r2SCAN on r2SCAN+rVV10 geometries predicts that an F atom (bonded to Xe, and to Ti of the surface) of intact adsorbed XeF2 on clean anatase-TiO2(101) slab (surface coverage 0.86 nm⁻²) (remark: at best metastable, as a reacted form is lower) has a F Bader charge (ground state) of -0.65 e.
HSE06 on r2SCAN geometries predicts that an O atom (bonded to 1 In, 1 Ga and 2 Zn; 2.84 Å from the defect) at an O vacancy holding one H (charge -1; as H on metal; the missing O was bonded to 2 In and 2 Zn; nearest metals In at 1.4 Å, In at 2.3 Å, Zn at 2.4 Å, Zn at 3.1 Å and Zn at 3.1 Å) in amorphous InGaZnO_x (In/Ga/Zn molar ratio 2/1/3) (remark: such values missed their lab check; a learned potential made the glass; it may ionize in a larger cell; metals trap two of the electrons, and in HSE06 such forms are almost never as stable as charge +1; the sign means little, as η is near 1) has a ¹⁷O NMR quadrupolar coupling parameter C_Q of -2.37 MHz.
HSE06 on r2SCAN+rVV10 geometries gives cation-deficient wurtzite ZnO with 4.17% of cation sites vacant to compensate Sn on 4.17% of cation sites (fully relaxed Zn44Sn2O48 supercell, one special quasi-random structure) (remark: this method missed its lab check) a calculated energy gap (counting any defect levels) of 2.21 eV.
RPBE//r2SCAN+rVV10 predicts that the reaction Hf* + 4 F* + 3 Hhfac(g) → Hf vacancy + HfF(hfac)3(g) + 3 HF(g) at a top Hf atom (originally bonded to 6 F; already out on the surface, 6.3 Å from its lattice site) on m-HfO2(-111) fluorinated to 18.3 F per nm² (1.31 nm² cell of a rebuilt version of the surface) (remark: r2SCAN+rVV10 missed its lab check on which materials etch; the surface has many rebuilt forms, and lower ones may exist; the surface is metastable, as it has a lower form) has an energy of the overall reaction per atom removed of 1.72 eV.
r2SCAN gives a (210) slab of common salt (NaCl) (Fm-3m) (16.3 Å slab cut with a step profile, in-plane cell lengths 5.60 and 12.52 Å, Na lying 2.46 Å inward of the outermost atom) a partial charge from Bader analysis of 0.88 e and a closest Na-Cl contact of 2.725 angstrom.
RPBE//rev-vdW-DF2 predicts that the AlI4* → AlI3* + I* step on the (101) face of Al/Cu-terminated θ-CuAl2 (remark: this method puts whole depositions too far uphill) has a surface reaction energy ΔE, each adsorbate in its own cell of -0.84 eV.
HSE06 gives C on O's site next to Zr on Hf's site in monoclinic HfO2 (P21/c) (charge -1, spin 1/2, on the O site with 4 Hf at a mean 2.20 Å, about C1 symmetry, nucleus: Hf with 6 O at 2.04 to 2.27 Å and 1 C at 2.27 Å, 2.27 Å from the atom with the most spin) (remark: this charge is never the stable one; the isotropic part lacks core polarization) a ¹⁷⁷Hf HFC principal value A_ii (lowest in magnitude) of 106 MHz, a ¹⁷⁷Hf HFC principal value A_ii (second largest in magnitude) of 108 MHz and a hafnium-177 hyperfine interaction tensor eigenvalue farthest from zero of 158 MHz.
r2SCAN-D4/SMD//B3LYP-D4 gives the In-O hydrolysis step in acidic wet etching of In2O3 (modeled by the In(OH)F(H2O)-OIn(OH)2(H2O) cluster) with aqueous H3O⁺ (explicit solvation by 3 extra waters, 1 molar etchant, hydrolytic mechanism) (remark: this method missed its lab check; the metal has fewer neighbors than in many solids, so may react far more easily than its film; the metal may hold too few waters; ωB97M-V's barriers on metals are below measured ones; forms with a further bridge, which can be much lower, were left out) an activation free energy at 25 °C (largest rise from the reactants or any earlier minimum) of 39.4 kJ mol⁻¹ and a log10 of the reaction rate per bond in 1/s from the Eyring equation at 25 °C with 1 M etchant of 5.9.
r2SCAN+rVV10 predicts that an SnS-type monolayer of PbSnS2 (Sn and S above, Pb and S below) (lowest form kept from a search in a 2×2 cell, on the polar form's lattice, space group P1) (remark: not checked against measurements; only roughly relaxed, and may have returned to the polar or another known form) has an energy referenced to the polar state of 0.00 meV per 4-atom cell, an unsigned electrostatic potential step across it of 0.89 V and a thickness between the outermost atomic planes of 2.92 angstrom.
PBEsol gives the band of the Hf-Cl stretch of Cl bonded to Hf (mixed with the Hf-N stretch of NH2 bonded to Hf and Si; one mode per cell) at the reacting site after the step N-H* + HfCl4 → N-HfCl3* + HCl on amorphous Si3N4 with 4.3 NH2 and 4.3 NH per nm² (1.2 nm² cell) (remark: not checked against measurements; one small patch, and a learned potential made the glass; the product may have lower forms; less sure, as it couples to atoms that were held; rough, from few k-points) an integrated IR absorption intensity per cell, summed over both in-plane polarisations of 4.9 km/mol.
transition-state theory on RPBE with PBEsol's prefactor gives a single W adatom on Mo(110) with Mn in a quarter of its top layer (remark: not checked against measurements; the added element's arrangement is assumed) a surface-diffusion hop rate per path, lowest-barrier direction, 25 °C of 0.0017 s⁻¹, a surface-diffusion hop rate per path, lowest-barrier direction, 100 °C of 1.8 s⁻¹, a surface-diffusion hop rate per path, lowest-barrier direction, 250 °C of 5100 s⁻¹ and a surface-diffusion hop rate per path, lowest-barrier direction, 400 °C of 420000 s⁻¹.
HSE06 gives a Zr atom (bonded to 4 O at 1.96 to 2.12 Å; 2.0 Å from the defect's centre; 0.7 Å into the amorphous ZrO2 from the interface) at an O vacancy (charge 0; 1.1 Å into the amorphous Al2O3 from the interface) in a stack of ZrO2 on Al2O3 (both amorphous) (remark: one small model of the interface) an IAO partial charge on Zr in the ground state of 1.50 e.
r2SCAN+rVV10 gives the planar-constrained layered hexagonal phase of Al0.67Sc0.33N with 2.08% of the cations replaced by Si and 2.08% of the anions by C (fully relaxed Al31Sc16SiCN47 supercell, one special quasi-random structure) (remark: not checked against measurements) a ΔE vs. wurtzite (B4) of 91.0 meV per formula unit.
r2SCAN+rVV10 gives a single Co adatom on Al(111) with Ga in a quarter of its top layer (remark: not checked against measurements; the adatom is metastable, as it's lower once it enters or rearranges the surface; functionals disagree on its spin; the added element's arrangement is assumed) a ΔE_hop, easy direction of 0.154 eV and an activation barrier for atomic exchange between the adatom and the surface layer of 0.135 eV.
rev-vdW-DF2//r2SCAN+rVV10 gives the reaction Cl* + H* → HCl(g) (recombinative desorption) at two bonded surface atoms (Ga-Cl and N-H) on otherwise bare GaN(11-20) (surface supercell of 1.14 nm²) (remark: r2SCAN+rVV10 missed its lab check on barriers; other bonds change too; the saddle covers only part of the step) an activation energy E_a of 1.86 eV, a reverse reaction barrier measured from an intermediate of 1.91 eV and an effective energy barrier including the desorption step (largest climb from any state to any later state) of 2.22 eV.
PBEsol gives the band of the As-H stretch of AsH bonded to three Ga (6 modes per cell) on saturated GaAs(110) with one Ga–OH bond per topmost Ga and one As–H bond per topmost As (simulation cell of 1.4 nm²) (remark: not checked against measurements) an IR intensity per cell from the dynamic dipole normal to the surface of 12 km/mol.
LAK on r2SCAN geometries predicts that an O atom (bonded to 3 In; 3.39 Å from the defect) at interstitial H (charge -1; as H on metal; nearest metals In at 1.7 Å, In at 2.2 Å, In at 2.6 Å, In at 2.8 Å and In at 2.9 Å) in am-In2O3 (remark: such values missed their lab check; a learned potential made the glass; usually not the lowest form at this charge) has a ¹⁷O NMR quadrupolar coupling parameter C_Q of 6.09 MHz.
transition-state theory on PBEsol with r2SCAN+rVV10's prefactor gives a single Zn adatom at a type-A step edge (square microfacet) of Cu(111) (remark: the same calculation in r2SCAN+rVV10 missed its lab check on barriers) a Γ_hop per path for step descent at 25 °C of 2.6e+07 s⁻¹, a Γ_hop per path for step descent at 100 °C of 2.6e+08 s⁻¹, a Γ_hop per path for step descent at 250 °C of 3.5e+09 s⁻¹ and a Γ_hop per path for step descent at 400 °C of 1.5e+10 s⁻¹.
HSE06 gives Sb on the Pb site in B1 lead monosulfide (using elemental reference phases for the atomic chemical potentials) (remark: not checked against measurements) a defect formation energy E^f for a mid-gap Fermi level of 0.90 eV, a favored charge state for the Fermi level at the gap center of 1 e and a defect formation energy at the valence band maximum (q = +1) of 0.50 eV.
G0W0@ωB97X-D3(BJ)//ωB97X-D3(BJ) predicts that gaseous MgCp(vinyl) (name: (cyclopentadienyl)(vinyl)magnesium) (remark: not checked against measurements) has a vertical ionization energy from occupied level 8 (counted from the HOMO, degenerate levels as one) of 17.6 eV, a vertical ionization energy from occupied level 9 (counted from the HOMO, degenerate levels as one) of 17.9 eV, a vertical ionization energy from occupied level 10 (counted from the HOMO, degenerate levels as one) of 18.1 eV, a vertical ionization energy from occupied level 11 (counted from the HOMO, degenerate levels as one) of 22.6 eV, a vertical ionization energy from occupied level 12 (counted from the HOMO, degenerate levels as one) of 23.1 eV and a vertical ionization energy from occupied level 13 (counted from the HOMO, degenerate levels as one) of 27.1 eV.
HSE06 gives a defect pair of Hf on the Si site and interstitial Na in quartz (silicon(IV) oxide) (P3221) (charge 0, spin 1/2, about C1 symmetry, nucleus: O with 2 Si at 1.62 to 1.63 Å, 3.39 Å from the atom with the most spin) (remark: this charge is never the stable one) a PAW-sphere p spin population of the atom of 0.007 electrons.
HSE06 predicts that Ga on Si's site next to Te on Si's site in diamond cubic Si (Fd-3m) (charge 0, spin 1/2, about C3v symmetry, nucleus: Ga with 3 Si at 2.37 Å and 1 Te at 2.72 Å, part of the defect, 4.32 Å from the atom with the most spin) (remark: the cell is far too small for this state; sensitive to the k-mesh) has a Voronoi atomic spin population ρ of 0.016 electrons, a s-orbital spin population in the atom's PAW sphere of 0.001 electrons and a PAW-sphere p spin population of the atom of 0.008 electrons.
rev-vdW-DF2 predicts that MgCp2 adsorbed on bare Ti(0001) (coverage 0.84 per nm², intact) (remark: the same calculation in r2SCAN+rVV10 missed its lab check; the program warned about an electronic state; at best metastable, as a reacted form is lower in r2SCAN+rVV10) has an adsorption energy E_ads (negative = exothermic) of -3.33 eV.
r2SCAN gives the P PKA in indium monophosphide (InP) (F-43m) (15.7 eV PKA bonded to 4 In, 144-atom supercell, 0 K, recoil along [-0.08 -1 -0.75], 33° from the direction to a bonded neighbor, impact parameter 0.7 Å relative to the P atom 4.1 Å ahead, single trajectory) (remark: not checked against measurements) a highest potential energy of any trajectory frame, referenced to the ideal crystal of 12.85 eV.
r2SCAN predicts that an O atom (bonded to 1 Ga and 3 Zn; 3.84 Å from the defect) at interstitial H (charge +1; as a hydroxyl; nearest metals Zn at 2.4 Å, Ga at 2.5 Å, Zn at 2.6 Å, Zn at 2.6 Å and Zn at 2.8 Å) in amorphous gallium-zinc oxide (1:5 Ga:Zn) (remark: not checked against measurements; a learned potential made the glass; includes a lasting rearrangement of the glass; without the cell's charged background, about 0.2 eV higher per unit of positive charge; with the core hole its sign may differ) has an initial-state contribution to the O 1s binding energy shift from the average over O atoms in the defect-free film of -0.24 eV and a change in the atom's initial-state O 1s binding energy on introducing the defect of -0.12 eV.
DD-PBE0 on HSE06 geometries predicts that a defect pair of C on the O site and Cl on the O site in monoclinic zirconium(IV) oxide (charge -2, spin 1/2, on the O site with 4 Zr at a mean 2.21 Å and the O site with 3 Zr at a mean 2.09 Å, about C1 symmetry, nucleus: C with 4 Zr at 2.13 to 2.21 Å, part of the defect, 4.83 Å from the atom with the most spin) has an isotropic HFCC for ¹³C of -0.21 MHz, a dipolar ¹³C hyperfine coupling constant T (A∥ = a_iso + 2T) of -0.08 MHz and a Voronoi atomic spin population ρ of 0.000 electrons.
HSE06 on r2SCAN geometries predicts that a Ga atom (bonded to 4 O at 1.86 to 1.92 Å) in amorphous gallium-zinc oxide (1:2 Ga:Zn) (undefected host, quenched structure no. 4) (remark: such values missed their lab check; a learned potential made the glass) has a ⁷¹Ga quadrupole coupling C_Q (eQV_zz/h) of 23.6 MHz.
DD-PBE0 gives O interstitial in an amorphous In-Ga mixed oxide (In:Ga = 1:5 by moles of metal) (Fermi energy at E_C, chemical potential set by ½O2) (remark: a learned potential made the glass; not checked against measurements, and a related check on crystals missed) a standard deviation of the formation energy over sites, charge state -2 of 0.37 eV.
BEEF-vdW on rev-vdW-DF2 geometries predicts that an ordered monolayer of the carboxylic acid C12H24O2 (R-COOH → RCOO* + ½ H2, R = undecyl) on pristine Ni(111) (coverage 3.85 molecules nm⁻², 1 per surface cell) (remark: not checked against measurements) has an average reaction energy per adsorbate (uncoated surface and gas as reference, negative = favourable) of -1.36 eV and a work function of the bare surface of 5.28 eV.
rev-vdW-DF2 gives the cyclic fragment cyclo[CH(SiCl2)CHCHCHCH] adsorbed at the Si/Ti-terminated (131) facet of C54-TiSi2, with a < b < c (remark: this method missed its lab check; some starts fell apart, so it may be short-lived) an E_form using HCl, SiH4, CH4 and H2 gases as references of 1.46 eV.
LAK on r2SCAN geometries predicts that a Ga atom (bonded to 4 O; 3.28 Å from the defect) at an O vacancy with one H 3.4 Å away (charge -1; as H on metal; the missing O was bonded to 3 In and 1 Ga; the metals nearest to the vacant site are Ga at 1.5 Å, Zn at 1.9 Å, Ga at 2.2 Å, Zn at 3.2 Å and Ga at 3.3 Å) in amorphous InGaZnO4 (remark: such values missed their lab check; a learned potential made the glass; metals trap two of the electrons, and in HSE06 such forms are almost never as stable as charge +1) has a ⁷¹Ga quadrupole coupling C_Q (eQV_zz/h) of 11.7 MHz.
LAK on r2SCAN geometries predicts that a Zn atom (neighbours O at 2.11, 2.12, 2.15 and 2.25 Å; H at 1.64 Å; nearest metal Zn at 3.14 Å; 1.64 Å from the defect) at interstitial H (charge -1; as H on metal; nearest metals Zn at 1.6 Å, Zn at 2.4 Å, In at 2.7 Å, In at 3.3 Å and In at 3.4 Å) in amorphous indium-zinc oxide (2:1 In:Zn) (remark: such values missed their lab check; a learned potential made the glass; usually not the lowest form at this charge) has an electric quadrupole interaction constant C_Q(⁶⁷Zn) of -20.4 MHz and a quadrupole asymmetry parameter η of 0.71.